{"formula": "GaN (P63mc) with Ti on 6.25% of the Ga sites (2.7×10²¹ cm⁻³)", "case": "periodic array of neutral dopants, at the undoped r2SCAN lattice, site symmetry m, no spin-orbit coupling", "xc": "TASK on r2SCAN geometries", "remark": "not checked against measurements; another form is close in energy, and other methods may prefer it; dopant states pin the Fermi level, so the carrier count is an estimate", "lowest maj.-spin Ti d-level centroid in the CB, E − E_VBM [eV]": 3.50, "minimum energy of the lowest spin-majority Ti d level in the CB, measured from the valence band maximum [eV]": 3.38, "E_top(lowest majority-spin Ti d, CB) − E_VBM [eV]": 3.74, "occupation of the lowest majority-spin Ti d state in the CB [%]": 94, "percentage of the lowest majority-spin Ti d level in the conduction band residing on Ti [%]": 83}